| Formula | System | Theory | Remark | Result |
|---|---|---|---|---|
| amorphous SiO2 with 4.1 OH per nm² | reaction Ru(PhEt)(Et-chd) → Ru(PhEt)* + Et-chd (with further changes of bonds; Ru(PhEt)(Et-chd) = (1-ethyl-1,4-cyclohexadiene)(ethylbenzene)ruthenium), 1.45 nm² cell | r2SCAN+rVV10 | not checked against measurements; one patch of a glass that a learned potential made; other bonds change too; the slab has a lower form | energy of the separated products relative to the separated reactants 0.79 eV |
| bare Mo(110) surface | reaction Ta(NtBu)(NMe2)3 → C10H26N4Ta* + H* (by C-H scission; Ta(NtBu)(NMe2)3 = (tert-butylimido)tris(dimethylamido)tantalum), surface cell area 1.12 nm² | optB88-vdW//r2SCAN+rVV10 | not checked against measurements | reaction energy before product desorption, relative to the separated reactants, with the surface annealed -4.21 eV |
| reaction cyclo[C(CHCH3)CHCHCHCHCH]* → cyclo[C(CHCH2)CHCHCHCHCH]* + H* on Ru(0001) precovered with 2.0 CN per nm² | supercell area of 1.02 nm² | optB88-vdW//rev-vdW-DF2 | not checked against measurements | reaction energy at infinite separation of the adsorbed species -0.18 eV |
| Ge(111):H (1 H per top Ge) | etch step (*Ge)GeF3 + HF(g) → *GeH + GeF4(g) (HF breaking the last Ge-Ge back bond; once the site has reacted with 2 HF), cell area 1.25 nm² | r2SCAN+rVV10 | not checked against measurements; may include the relief of strain in an etched pit; other bonds change too; the product probably lies well above its usual form | energy of the separated products relative to the separated reactants 1.37 eV |
| ring-opening reaction of cyclo[C(CH<sub>2</sub>CH<sub>3</sub>)(O)CHCHCHCH]* to adsorbed CH<sub>3</sub>CH<sub>2</sub>C(O)CHCHCHCH over Ir(111) | - | optB88-vdW//rev-vdW-DF2 | not checked against measurements | reaction energy at infinite separation of the adsorbed species -0.16 eV |
| Si(001)-(2×1):H surface with SB steps of the rebonded type, bare only at the reaction site | reaction PH2* + H* → PH* + H2(g) (elimination from an adsorbed fragment; the group's H leaves with the other site's H) at two neighbouring rebonded atoms at a step's foot (Si-PH2 and Si-H), 4.73 nm² supercell | r2SCAN+rVV10 | not checked against measurements; the path's product lies well above the lowest | ΔE<sub>rxn</sub> (separated products) 2.36 eV; reaction energy ΔE before by-product desorption, products adsorbed 2.34 eV; ΔE<sub>des</sub> of the gaseous product 0.02 eV |
| SiHN(C(CH<sub>3</sub>)(NCH<sub>3</sub>))(CH<sub>3</sub>)* → SiN(C(CH<sub>3</sub>)(NCH<sub>3</sub>))(CH<sub>3</sub>)* + H* on the Rh(111) surface | - | r2SCAN+rVV10//rev-vdW-DF2 | not checked against measurements; the slab's lower magnetic state isn't used | reaction energy at infinite separation of the adsorbed species -0.25 eV |
| CH<sub>3</sub>C(CH<sub>2</sub>)(CH<sub>3</sub>)NH<sub>2</sub>* fragmentation step giving CH<sub>3</sub>C(CH<sub>2</sub>)CH<sub>3</sub>* + NH<sub>2</sub>* on an Cu(111) slab | - | RPBE//rev-vdW-DF2 | not checked against measurements | reaction energy at infinite separation of the adsorbed species 0.06 eV |
| reaction SiH3SiHSiH3* → SiH3SiH* + SiH3* on Si/Ti-terminated C54-TiSi2(131) (axes a < b < c) | - | optB88-vdW//rev-vdW-DF2 | not checked against measurements; an adsorbate has partly split | reaction energy at infinite separation of the adsorbed species -0.72 eV |
| amorphous Si<sub>3</sub>N<sub>4</sub> with 4.3×10¹⁴ cm⁻² NH<sub>2</sub> and 4.3×10¹⁴ cm⁻² NH | reaction N-H* + Mo(MeCp)(CO)2(NO) → N-Mo(CO)2(NO)* + MeCpH (Mo(MeCp)(CO)2(NO) = dicarbonyl(methylcyclopentadienyl)(nitrosyl)molybdenum) at a full inhibitor layer of acetylacetone (enol) (bound by Hacac + NH2* → C5H7O2* + NH3; 3.4 per nm²), less one molecule per cell,, surface cell area 1.16 nm² | rev-vdW-DF2//r2SCAN+rVV10 | not checked against measurements; its edge-sharing tetrahedra may be unusually reactive; one patch of a glass that a learned potential made; the separated products may be too high; the slab has a lower form | energy of the separated products relative to the separated reactants 2.06 eV |
| decomposition of adsorbed C<sub>2</sub>H<sub>2</sub> to adsorbed CHC and adsorbed H on the nitrogen-terminated (10-11) face of ε-TaN | - | r2SCAN+rVV10//rev-vdW-DF2 | not checked against measurements | reaction energy at infinite separation of the adsorbed species 0.06 eV |
| the reaction CH2OH* → CH2* + OH* on Al/Rh-terminated RhAl(110) | - | r2SCAN+rVV10//rev-vdW-DF2 | not checked against measurements | reaction energy at infinite separation of the adsorbed species -0.45 eV |